* gas-phase conversion of SiCl(CH3)3 to CH3Si(CH3)2PH2 via protonolysis by PH3 with release of HCl: PBE0-D3(BJ)//ωB97X-D3(BJ) (remark: the same calculation in ωB97M-V missed its lab check on activation energies) relative enthalpy ΔH of the singlet TS in step 2 of 2 at 298 K (separated reactants as zero) 133.0 kJ mol⁻¹
* gas-phase ligand exchange Ru(EtCp)(dmpd) + AlCl3 → Ru(EtCp)Cl + Al(dmpd)Cl2, dmpd: 2,4-dimethylpentadienyl: PW6B95-D3(BJ)//ωB97X-D3(BJ) (remark: not checked against measurements) relative enthalpy ΔH of the singlet TS in step 1 of 2 at 298 K (separated reactants as zero) -44.0 kJ mol⁻¹
* gas-phase silylation reaction IrCl(CO)3 + SiHCl3 → Ir(SiCl3)(CO)3 + HCl: ωB97M-V//ωB97X-D3(BJ) (remark: not checked against measurements) relative enthalpy ΔH of the singlet TS in step 2 of 2 at 298 K (separated reactants as zero) 40.7 kJ mol⁻¹
* gas-phase silylation Rh(Me-amd)(CO)2 + SiH4 → Rh(SiH3)(CO)2 + HMe-amd, HMe-amd: N,N'-dimethylacetamidine, Me-amd: N,N'-dimethylacetamidinate: ωB97M-V//ωB97X-D3(BJ) (remark: not checked against measurements; DFT didn't confirm the whole path; the saddle lies below the separated products; part of the path wasn't followed, so the barrier may be higher) enthalpy change from the separated reactants to the singlet activated complex at 298 K 66.1 kJ mol⁻¹
* the gas-phase ligand exchange MoO2Cl2 + In(CH3)3 → MoO2(CH3)Cl + In(CH3)2Cl: r2SCAN-D4//ωB97X-D3(BJ) (remark: not checked against measurements; DFT didn't confirm the whole path; part of the path wasn't followed, so the barrier may be higher) enthalpy change from the separated reactants to the singlet activated complex at 298 K -12.7 kJ mol⁻¹
* gas-phase oxidative addition MoHCp(CO)2 + H2 → MoH3Cp(CO)2: CCSD(T)//ωB97X-D3(BJ) (remark: the same calculation in ωB97M-V missed its lab check on activation energies; its basis overbinds saddles with such heavy atoms, so the barrier is probably too low) relative enthalpy ΔH of the singlet TS in step 2 of 2 at 298 K (separated reactants as zero) -118.1 kJ mol⁻¹
* gas-phase ligand exchange Mo(N(CH3)2)4 + Si2H6 → MoH(N(CH3)2)3 + CH3N(CH3)SiH2SiH3: ωB97M-V//ωB97X-D3(BJ) (remark: not checked against measurements) H(TS) − H(separated reactants) at 298 K for triplet step 1 of 2 43.0 kJ mol⁻¹
* the gas-phase ligand exchange Mo((CH3)3CN)2(N(CH3)2)2 + BH3 → MoH((CH3)3CN)2(N(CH3)2) + BH2N(CH3)2: PBE0-D3(BJ)//ωB97X-D3(BJ) (remark: not checked against measurements) relative enthalpy ΔH of the singlet TS in step 2 of 2 at 298 K (separated reactants as zero) -113.0 kJ mol⁻¹
* gas-phase insertion MoH2(EtCp)2 + SiH2 → MoH(EtCp)2(SiH3): PW6B95-D3(BJ)//ωB97X-D3(BJ) (remark: the same calculation in ωB97M-V missed its lab check on activation energies) relative enthalpy ΔH of the singlet TS in step 1 of 2 at 298 K (separated reactants as zero) -112.6 kJ mol⁻¹
* gas-phase protolysis Pt(CH3)2(cod) + PH3 → Pt(CH3)(PH2)(cod) + CH4, cod: 1,5-cyclooctadiene: PW6B95-D3(BJ)//ωB97X-D3(BJ) (remark: the same calculation in ωB97M-V missed its lab check on activation energies) relative enthalpy ΔH of the singlet TS in step 1 of 2 at 298 K (separated reactants as zero) 91.6 kJ mol⁻¹
* gas-phase ligand exchange MoH2(EtCp)2 + AlH3 → MoH3(EtCp) + AlH2(EtCp): PW6B95-D3(BJ)//ωB97X-D3(BJ) (remark: not checked against measurements) relative enthalpy ΔH of the singlet TS in step 1 of 2 at 298 K (separated reactants as zero) 72.1 kJ mol⁻¹
* exchange reaction Hf(C2H5)Cl3(g) + Zn(C2H5)2(g) → Hf(C2H5)2Cl2(g) + Zn(C2H5)Cl(g): PW6B95-D3(BJ)//ωB97X-D3(BJ) (remark: not checked against measurements; the saddle lies below the separated products; a lower saddle may exist; part of the path wasn't followed, so the barrier may be higher) enthalpy change from the separated reactants to the singlet activated complex at 298 K -10.1 kJ mol⁻¹
* gas-phase ligand exchange NbCp(CO)4 + AlH3 → NbH(CO)4 + AlH2Cp: r2SCAN-D4//ωB97X-D3(BJ) (remark: not checked against measurements) relative enthalpy ΔH of the singlet TS in step 1 of 2 at 298 K (separated reactants as zero) 50.9 kJ mol⁻¹
* reaction of gaseous Pt(CH3)2(cod) with SiH(CH3)3 to give PtH(CH3)(cod) and Si(CH3)4, cod: 1,5-cyclooctadiene: r2SCAN-D4//ωB97X-D3(BJ) (remark: not checked against measurements; part of the path wasn't followed, so the barrier may be higher) relative enthalpy ΔH of the singlet TS in step 1 of 2 at 298 K (separated reactants as zero) 65.0 kJ mol⁻¹
* gas-phase ligand exchange NbH3Cp2 + Al(CH3)3 → NbH3(CH3)Cp + Al(CH3)2Cp: PW6B95-D3(BJ)//ωB97X-D3(BJ) (remark: not checked against measurements; one step's saddle wasn't found in DFT) relative enthalpy ΔH of the singlet TS in step 1 of 2 at 298 K (separated reactants as zero) 135.4 kJ mol⁻¹
* gas-phase acac/silyl exchange Rh(acac)(cod) + SiH2Cl2 → Rh(SiHCl2)(cod) + Hacac, Hacac: acetylacetone (enol), acac: acetylacetonate, cod: 1,5-cyclooctadiene: ωB97M-V//ωB97X-D3(BJ) (remark: not checked against measurements) relative enthalpy ΔH of the singlet TS in step 2 of 2 at 298 K (separated reactants as zero) 69.4 kJ mol⁻¹
* the gas-phase ligand exchange W(CH3)3F3 + Al(CH3)3 → W(CH3)4F2 + Al(CH3)2F: PBE0-D3(BJ)//ωB97X-D3(BJ) (remark: not checked against measurements) relative enthalpy ΔH of the singlet TS in step 1 of 2 at 298 K (separated reactants as zero) -43.0 kJ mol⁻¹
* exchange reaction SiH(CH3)3(g) + SiCl(CH3)3(g) → SiHCl(CH3)2(g) + Si(CH3)4(g): ωB97M-V//ωB97X-D3(BJ) (remark: not checked against measurements) relative enthalpy ΔH of the singlet TS in step 2 of 2 at 298 K (separated reactants as zero) 216.2 kJ mol⁻¹
* exchange reaction Ta(CH3)3Cl2(g) + Zn(C2H5)2(g) → Ta(C2H5)(CH3)2Cl2(g) + Zn(C2H5)(CH3)(g): PBE0-D3(BJ)//ωB97X-D3(BJ) (remark: not checked against measurements; DFT didn't confirm the whole path) relative enthalpy ΔH of the singlet TS in step 2 of 2 at 298 K (separated reactants as zero) 16.0 kJ mol⁻¹
* gas-phase reaction Al(CH3CH(CH3)O)(CH3)2 + Si(OH)3(Si(OH)3) → Al(CH3CH(CH3)O)(Si(OH)3)(CH3) + Si(OH)3(CH3), second reactant: a molecular model of an oxygen vacancy, which is an Si-Si bond; surface modeled: silica: PW6B95-D3(BJ)//ωB97X-D3(BJ) (remark: not checked against measurements; another of the model's groups binds in the highest saddle, which may lie too low; a lower saddle may exist) relative enthalpy ΔH of the singlet TS in step 2 of 2 at 298 K (separated reactants as zero) -38.5 kJ mol⁻¹
* exchange reaction ReF6(g) + Al(CH3)2Cl(g) → ReClF5(g) + Al(CH3)2F(g): r2SCAN-D4//ωB97X-D3(BJ) (remark: not checked against measurements; strong spin-orbit coupling is left out) ΔH≠ at T = 298 K, doublet spin surface, step 1 of 2, relative to separated reactants -9.9 kJ mol⁻¹
* exchange reaction BBr3(g) + AlI3(g) → BBr2I(g) + AlBrI2(g): r2SCAN-D4//ωB97X-D3(BJ) (remark: not checked against measurements) relative enthalpy ΔH of the singlet TS in step 1 of 2 at 298 K (separated reactants as zero) -13.5 kJ mol⁻¹
* the gas-phase ligand exchange PtH2(CH3)Cp + BH3 → PtH3Cp + BH2CH3: PBE0-D3(BJ)//ωB97X-D3(BJ) (remark: not checked against measurements; a lower saddle may exist; part of the path wasn't followed, so the barrier may be higher) enthalpy change from the separated reactants to the singlet activated complex at 298 K 50.5 kJ mol⁻¹
* exchange reaction NbBr5(g) + BCl3(g) → NbBr4Cl(g) + BBrCl2(g): PW6B95-D3(BJ)//ωB97X-D3(BJ) (remark: not checked against measurements) relative enthalpy ΔH of the singlet TS in step 1 of 2 at 298 K (separated reactants as zero) 1.6 kJ mol⁻¹
* exchange reaction IrCl(CO)3(g) + SiH2Cl2(g) → IrH(CO)3(g) + SiHCl3(g): r2SCAN-D4//ωB97X-D3(BJ) (remark: not checked against measurements) relative enthalpy ΔH of the singlet TS in step 2 of 2 at 298 K (separated reactants as zero) 23.5 kJ mol⁻¹
* gas-phase reaction of Rh(CH2CHCH2)(CO)2 with SiH4 giving the oxidative-addition product RhH(CH2CHCH2)(SiH3)(CO)2: CCSD(T)//ωB97X-D3(BJ) (remark: the same calculation in ωB97M-V missed its lab check on activation energies; a lower saddle may exist; part of the path wasn't followed, so the barrier may be higher; its basis overbinds saddles with such heavy atoms, so the barrier is probably too low) enthalpy change from the separated reactants to the singlet activated complex at 298 K 4.5 kJ mol⁻¹
* exchange reaction TiBr4(g) + TiCl4(g) → TiBr3Cl(g) + TiBrCl3(g): PBE0-D3(BJ)//ωB97X-D3(BJ) (remark: not checked against measurements) relative enthalpy ΔH of the singlet TS in step 2 of 2 at 298 K (separated reactants as zero) 10.1 kJ mol⁻¹
* exchange reaction Pt(CH2CHCH2)2(g) + Si2H6(g) → PtH(CH2CHCH2)(g) + CH2CHCH2SiH2SiH3(g): PW6B95-D3(BJ)//ωB97X-D3(BJ) (remark: not checked against measurements; a lower saddle may exist) relative enthalpy ΔH of the singlet TS in step 2 of 2 at 298 K (separated reactants as zero) 53.1 kJ mol⁻¹
* the gas-phase ligand exchange CoCp2 + Al(CH3)3 → Co(CH3)Cp + Al(CH3)2Cp: ωB97M-V//ωB97X-D3(BJ) (remark: not checked against measurements; spin-contaminated) ΔH≠ at T = 298 K, doublet spin surface, step 1 of 2, relative to separated reactants 63.9 kJ mol⁻¹
* gas-phase conversion of PtF5I to PtF4I2 via protonolysis by HI with release of HF: r2SCAN-D4//ωB97X-D3(BJ) (remark: the same calculation in ωB97M-V missed its lab check on activation energies; a lower saddle may exist; one step's saddle wasn't found in DFT; strong spin-orbit coupling is left out) H(TS) − H(separated reactants) at 298 K for triplet step 2 of 2 -102.9 kJ mol⁻¹
* exchange reaction MoH(O)2Br(g) + AlH3(g) → MoH2(O)2(g) + AlH2Br(g): CCSD(T)//ωB97X-D3(BJ) (remark: not checked against measurements; its basis overbinds saddles with such heavy atoms, so the barrier is probably too low) relative enthalpy ΔH of the singlet TS in step 2 of 2 at 298 K (separated reactants as zero) -123.7 kJ mol⁻¹
* gas-phase reaction of RuCl4 with N2H4 giving the oxidative-addition product Ru(NH2)2Cl4: r2SCAN-D4//ωB97X-D3(BJ) (ωB97X-V for some structures) (remark: the same calculation in ωB97M-V missed its lab check on activation energies; DFT didn't confirm the whole path; a ground state's spin is unsure; spin-contaminated; a lower saddle may exist) relative enthalpy ΔH of the singlet TS in step 1 of 2 at 298 K (separated reactants as zero) -96.1 kJ mol⁻¹